Simulation summary

amorphous TiO2 with 4.1 OH per nm², reaction O-H* + Si(nPr)(OMe)3 → O-Si(nPr)(OMe)2* + MeOH (Si(nPr)(OMe)3 = trimethoxy(propyl)silane), 1.46 nm² cell, gas at 10 Pa by transition-state theory on rev-vdW-DF2//r2SCAN+rVV10 (remark: this method missed its lab check on sticking probabilities; one patch of a glass that a learned potential made; the saddle covers only part of the step; the saddle may be that of another motion; with estimated vibrations) → Arrhenius activation energy for reaction from the adsorbed state (250 °C) 0.64 eV, log10 of the forward rate constant from the adsorbed state (s⁻¹) at 250 °C 4.6, base-10 logarithm of the reverse rate coefficient in s⁻¹ at 250 °C 12.4, log10 of the reactive sticking coefficient at 250 °C -5.6
bare tungsten(110), reaction MoCl5 → MoCl4* + Cl* at a full inhibitor layer of acetic acid (bound by AcOH → C2H3O2* + ½ H2; 7.4 per nm²), less one molecule per cell,, 10 Pa gas pressure, 1.48 nm² cell by transition-state theory on optB88-vdW//r2SCAN+rVV10 (remark: not checked against measurements; each molecule is taken to wait as the bound ion; the adsorbed precursor is ionized, so this holds only at about one per cell; the inhibitors move aside, over an unknown barrier; with estimated vibrations) → Arrhenius activation energy for reaction from the adsorbed state (400 °C) 1.31 eV, log10 of the forward rate constant from the adsorbed state (s⁻¹) at 400 °C 1.6, log10 of the forward rate per site in s⁻¹ at 400 °C, ignoring the reverse reaction 1.4
non-crystalline SiO₂ with 4.1 surface OH groups per square nanometer, reaction O-H* + Hf(OiPr)4 → O-Hf(OiPr)3* + iPrOH (Hf(OiPr)4 = tetraisopropoxohafnium) at a full inhibitor layer of acetic acid (bound by AcOH + OH* → C2H3O2* + H2O; 3.4 per nm²), 10 Pa gas pressure, 1.45 nm² cell by transition-state theory on HSE06-D3(BJ)//r2SCAN+rVV10 (remark: not checked against measurements; from a constrained structure, not a true saddle; one patch of a glass that a learned potential made; the slab has a lower form; the true top may be higher; with estimated vibrations) → Arrhenius activation energy for reaction from the adsorbed state (250 °C) 0.81 eV, log10 of the forward rate constant from the adsorbed state (s⁻¹) at 250 °C 6.2, base-10 logarithm of the reverse rate coefficient in s⁻¹ at 250 °C 9.1, log10 of the reactive sticking coefficient at 250 °C -3.7
bare copper(111), reaction Hf(MeCp)2Me(OMe) → C14H19HfO* + H* (by C-H scission; Hf(MeCp)2Me(OMe) = methoxo(methyl)bis(methylcyclopentadienyl)hafnium), 10 Pa gas pressure, 1.48 nm² cell by transition-state theory on r2SCAN+rVV10 (remark: this method missed its lab check on sticking probabilities) → Arrhenius activation energy for reaction from the adsorbed state (250 °C) 1.00 eV, lg(A/s⁻¹) for the forward reaction of the adsorbed reactant, T = 250 °C 10.9, log10 of the forward rate constant from the adsorbed state (s⁻¹) at 250 °C 1.3, base-10 logarithm of the reverse rate coefficient in s⁻¹ at 250 °C 2.3, log10 of the reactive sticking coefficient at 250 °C -5.9
bare ruthenium(0001), reaction [C2H5S]* + HfCl4 → Cl* + [C2H5S]HfCl3 at a full inhibitor layer of ethanethiol (bound by EtSH → C2H5S* + ½ H2; 6.3 per nm²), 10 Pa gas pressure, 1.57 nm² cell by transition-state theory on rev-vdW-DF2//r2SCAN+rVV10 (remark: not checked against measurements; from a constrained structure, not a true saddle; with estimated vibrations) → Arrhenius activation energy for reaction from the adsorbed state (250 °C) 1.82 eV, log10 of the forward rate constant from the adsorbed state (s⁻¹) at 250 °C -5.5, log10 of the reactive sticking coefficient at 250 °C -20.5
non-crystalline HfO₂ with 6.7 surface OH groups per square nanometer, reaction [C5H7O2]* + Ru(tmm)(CO)3 → [C5H7O2]Ru(tmm)(CO)2* + CO (Ru(tmm)(CO)3 = tricarbonyl(trimethylenemethane)ruthenium) at a full inhibitor layer of acetylacetone (enol) (bound by Hacac + OH* → C5H7O2* + H2O; 3.3 per nm²), less one molecule per cell,, 10 Pa gas pressure, 1.19 nm² cell by transition-state theory on optB88-vdW//r2SCAN+rVV10 (remark: not checked against measurements; an unconfirmed saddle; one patch of a glass that a learned potential made; with estimated vibrations) → Arrhenius activation energy for reaction from the adsorbed state (250 °C) 2.05 eV, log10 of the forward rate constant from the adsorbed state (s⁻¹) at 250 °C -6.6, base-10 logarithm of the reverse rate coefficient in s⁻¹ at 250 °C 5.1, log10 of the reactive sticking coefficient at 250 °C -18.8
non-crystalline Al₂O₃ with 7.2 surface OH groups per square nanometer, reaction O-H* + MoOCl4 → O-MoOCl3* + HCl at a full inhibitor layer of (dimethylamino)trimethylsilane (bound by SiMe3(NMe2) + H* → SiC3H9* + C2H7N; 2.7 per nm²), 10 Pa gas pressure, 1.11 nm² cell by transition-state theory on r2SCAN+rVV10 (remark: not checked against measurements; one patch of a glass that a learned potential made; the slab has a lower form; with estimated vibrations) → Arrhenius activation energy for reaction from the adsorbed state (400 °C) 1.32 eV, lg(A/s⁻¹) for the forward reaction of the adsorbed reactant, T = 400 °C 12.4, log10 of the forward rate constant from the adsorbed state (s⁻¹) at 400 °C 2.5, base-10 logarithm of the reverse rate coefficient in s⁻¹ at 400 °C 10.6, log10 of the reactive sticking coefficient at 400 °C -9.7
NH₂/NH-terminated amorphous Si₃N₄ (4.3 NH₂/nm², 4.3 NH/nm²), reaction N-H* + Ru(C6H6)(chd) → N-Ru(C6H6)(chd·H)* (Ru(C6H6)(chd) = (benzene)(1,3-cyclohexadiene)ruthenium) at a full inhibitor layer of acetic acid (bound by AcOH + NH2* → C2H3O2* + NH3; 4.3 per nm²), less one molecule per cell,, 10 Pa gas pressure, 1.16 nm² cell by transition-state theory on optB88-vdW//r2SCAN+rVV10 (remark: not checked against measurements; a spectator ligand has slipped on or left its metal; its edge-sharing tetrahedra may be unusually reactive; one patch of a glass that a learned potential made; the slab has a lower form; with estimated vibrations) → Arrhenius activation energy for reaction from the adsorbed state (250 °C) 1.82 eV, log10 of the forward rate constant from the adsorbed state (s⁻¹) at 250 °C -4.3, base-10 logarithm of the reverse rate coefficient in s⁻¹ at 250 °C 7.4, log10 of the forward rate per site in s⁻¹ at 250 °C, ignoring the reverse reaction -9.1
bare TiN(100), reaction MoCl5 → MoCl4* + Cl* at a full inhibitor layer of hexafluoroacetylacetone (enol) (bound by Hhfac → C5HO2F6* + ½ H2; 2.8 per nm²), 1.78 nm² cell, gas at 10 Pa by transition-state theory on rev-vdW-DF2//r2SCAN+rVV10 (remark: not checked against measurements; an unconfirmed saddle; the adsorbed precursor is ionized, so this holds only at about one per cell; with estimated vibrations) → Arrhenius activation energy for reaction from the adsorbed state (400 °C) 1.41 eV, log10 of the forward rate constant from the adsorbed state (s⁻¹) at 400 °C 0.2, log10 of the forward rate per site in s⁻¹ at 400 °C, ignoring the reverse reaction -9.1
bare molybdenum(110), reaction C5HF6O2* + H2 → Hhfac + H* at a full inhibitor layer of hexafluoroacetylacetone (enol) (bound by Hhfac → C5HO2F6* + ½ H2; 2.6 per nm²), 10 Pa gas pressure, 1.54 nm² cell by transition-state theory on optB88-vdW//r2SCAN+rVV10 (remark: r2SCAN+rVV10 missed its lab check on layers' densities and losses) → Arrhenius activation energy for reaction from the adsorbed state (250 °C) 1.28 eV, log10 of the forward rate constant from the adsorbed state (s⁻¹) at 250 °C 0.0, base-10 logarithm of the reverse rate coefficient in s⁻¹ at 250 °C 5.0, Arrhenius activation energy for desorption of the gaseous product at 250 °C 2.73 eV, log10 of the desorption rate constant of the gaseous product in s⁻¹ at 250 °C -5.4, log10 of the reactive sticking coefficient at 250 °C -23.3
amorphous MoO₃, OH coverage 4.1 nm⁻² (native MoOx model), reaction C3H9OSi* + H2O → C3H10OSi + OH* at a full inhibitor layer of (dimethylamino)trimethylsilane (bound by SiMe3(NMe2) + H* → SiC3H9* + C2H7N; 2.7 per nm²), 10 Pa gas pressure, 1.46 nm² cell by transition-state theory on optB88-vdW//r2SCAN+rVV10 (remark: r2SCAN+rVV10 missed its lab check on layers' densities and losses; a higher saddle may lie on the way; one patch of a glass that a learned potential made) → Arrhenius activation energy for reaction from the adsorbed state (250 °C) 0.45 eV, log10 of the forward rate constant from the adsorbed state (s⁻¹) at 250 °C 7.6, base-10 logarithm of the reverse rate coefficient in s⁻¹ at 250 °C 10.7, log10 of the reactive sticking coefficient at 250 °C -5.5
bare cobalt(0001), reaction Ti(NMe2)4 → C8H23N4Ti* + H* (by C-H scission; Ti(NMe2)4 = tetrakis(dimethylamido)titanium), 10 Pa gas pressure, 0.84 nm² cell by transition-state theory on r2SCAN+rVV10 (remark: this method missed its lab check on sticking probabilities; crowded by its periodic images; with estimated vibrations) → Arrhenius activation energy for reaction from the adsorbed state (250 °C) 0.46 eV, lg(A/s⁻¹) for the forward reaction of the adsorbed reactant, T = 250 °C 12.7, log10 of the forward rate constant from the adsorbed state (s⁻¹) at 250 °C 8.2, base-10 logarithm of the reverse rate coefficient in s⁻¹ at 250 °C 4.6, log10 of the reactive sticking coefficient at 250 °C 0.0
H/Si(100)-(2×1) at one H per dimer atom, reaction Si-H* + MoO2Cl2 → Si-Cl* + MoHO2Cl at a full inhibitor layer of butylphosphonic acid (bound by BuPO3H2 + H* → PC4H10O3* + H2; 5.1 per nm²), less one molecule per cell,, 10 Pa gas pressure, 1.18 nm² cell by transition-state theory on optB88-vdW//r2SCAN+rVV10 (remark: not checked against measurements; from a constrained structure, not a true saddle; with estimated vibrations) → Arrhenius activation energy for reaction from the adsorbed state (400 °C) 1.65 eV, log10 of the forward rate constant from the adsorbed state (s⁻¹) at 400 °C 0.9, base-10 logarithm of the reverse rate coefficient in s⁻¹ at 400 °C 4.7, log10 of the reactive sticking coefficient at 400 °C -10.0
non-crystalline Ta₂O₅ with 4.7 surface OH groups per square nanometer, reaction O-H* + HfCl4 → O-HfCl3* + HCl at a full inhibitor layer of trimethoxy(propyl)silane (bound by Si(nPr)(OMe)3 + H* → SiC5H13O2* + CH4O; 1.6 per nm²), 10 Pa gas pressure, 1.27 nm² cell by transition-state theory on optB88-vdW//r2SCAN+rVV10 (remark: not checked against measurements; one patch of a glass that a learned potential made; the slab has a lower form; with estimated vibrations) → Arrhenius activation energy for reaction from the adsorbed state (250 °C) 0.69 eV, log10 of the forward rate constant from the adsorbed state (s⁻¹) at 250 °C 6.5, base-10 logarithm of the reverse rate coefficient in s⁻¹ at 250 °C 9.3, Arrhenius activation energy for desorption of the gaseous product at 250 °C 0.36 eV, log10 of the desorption rate constant of the gaseous product in s⁻¹ at 250 °C 12.0, log10 of the reactive sticking coefficient at 250 °C 0.0
m-ZrO₂(1̄11) hydroxylated with 4.5 bridging OH nm⁻², reaction O-H* + Zr(NMe2)4 → O-Zr(NMe2)3* + HNMe2 (Zr(NMe2)4 = tetrakis(dimethylamido)zirconium) at a full inhibitor layer of bis(dimethylamino)dimethylsilane (bound by SiMe2(NMe2)2 + H* → SiC4H12N* + C2H7N; 2.3 per nm²), less one molecule per cell,, 10 Pa gas pressure, 1.33 nm² cell by transition-state theory on ωB97M-V//r2SCAN+rVV10 (remark: not checked against measurements; with estimated vibrations) → Arrhenius activation energy for reaction from the adsorbed state (250 °C) 0.50 eV, log10 of the forward rate constant from the adsorbed state (s⁻¹) at 250 °C 8.3, base-10 logarithm of the reverse rate coefficient in s⁻¹ at 250 °C 6.8, log10 of the reactive sticking coefficient at 250 °C 0.0